Calculated properties

Cu2ZnInS4 (I-42m) | r²SCAN | resistivity times mean free path along worst axis 25.5 ×10⁻¹⁶ Ω m²
C<sub>5</sub>H<sub>4</sub>O<sub>2</sub> (Pna2<sub>1</sub>) | HSE06 | computed least direct gap 4.12 eV | computed band gap with spin-orbit coupling 4.01 eV
CeRhIrGe<sub>2</sub> (P4/nmm) | r²SCAN | nearest neighbours (Ir–Ge) 2.44 Å | nearest neighbours (Rh–Ge) 2.49 Å | nearest neighbours (Ce–Ir) 3.23 Å
SrIr<sub>2</sub>Ga<sub>9</sub> (P6/mmm) | r²SCAN | colour CIELAB (L*) 81 | colour CIELAB (a*) 1 | colour CIELAB (b*) 1 | colour CIELAB (C*) 1
ScPtGa (Pnma) | r²SCAN | states at the Fermi level per eV per atom of its element (Sc 3d) 0.56 | states at the Fermi level per eV per atom of its element (Pt 5d) 0.18 | states at the Fermi level per eV per atom of its element (Ga 4s) 0.033 | states at the Fermi level per eV per atom of its element (Ga 4p) 0.39
Sn<sub>4</sub>SbTe<sub>3</sub> (I4/mmm) | r²SCAN+rVV10 | volume 30.6 Å³/atom
Ca3Zn2Al9 (Immm) | r²SCAN | absorption of a small sphere in water (400 to 700 nm) 9.9 μm²/μm³ | absorption of a small sphere in water (700 to 1350 nm) 4.5 μm²/μm³
Ba2RhNbO6 (Fm-3m) | r²SCAN | mean Bader charge (Ba) 1.59 e | mean Bader charge (Rh) 1.43 e | mean Bader charge (Nb) 2.76 e | mean Bader charge (O) -1.23 e
VAlB (Cmcm) | r²SCAN | resistivity times mean free path along worst axis 53.2 ×10⁻¹⁶ Ω m² | spin polarisation of current -2 %
Mg2Pd6P (Immm) | r²SCAN | interband ε2 (0.5 eV) 66 | interband ε2 (0.75 eV) 55 | interband ε2 (1 eV) 43 | interband ε2 (1.25 eV) 29 | interband ε2 (1.5 eV) 22 | interband ε2 (2 eV) 11
La<sub>6</sub>NiGe<sub>2</sub> (P-62m) | r²SCAN | electrons per atom (filled shells, La 5d) 2.3 | band centre from the Fermi level (filled shells, La 5d) -1.54 eV | electrons per atom (filled shells, La 4f) 0.2 | band centre from the Fermi level (filled shells, La 4f) -1.22 eV | electrons per atom (filled shells, Ni 3d) 8.8 | band centre from the Fermi level (filled shells, Ni 3d) -1.97 eV
Rh<sub>2</sub>PtZn (Cm) | r²SCAN | computed band gap 0.00 eV
Ca<sub>3</sub>Ag<sub>5</sub> (P-62m) | r²SCAN | unscreened plasma energy of free electrons 5.14 eV | least unscreened plasma energy over polarisations 4.97 eV | lowest plasmon 9.03 eV | plasmonic quality −ε1/ε2 at 633 nm 1.8 | sunlight absorbed by an opaque piece 26 % | daylight through a 10 nm film 48 %
Ti<sub>6</sub>Pd<sub>5</sub>Cu (Immm) | r²SCAN | net moment 0.00 μB/atom
Nb2AuGa (P4/mmm) | r²SCAN | unscreened plasma energy of free electrons 5.26 eV | least unscreened plasma energy over polarisations 4.25 eV | lowest plasmon 14.60 eV | plasmonic quality −ε1/ε2 at 633 nm 0.10 | sunlight absorbed by an opaque piece 39 % | daylight through a 10 nm film 24 %
Ba<sub>2</sub>Pd<sub>6</sub>GeB (R-3m) | r²SCAN | mean Bader basin volume (Ba) 24.1 Å³ | mean Bader basin volume (Pd) 20.1 Å³ | mean Bader basin volume (Ge) 18.4 Å³ | mean Bader basin volume (B) 7.4 Å³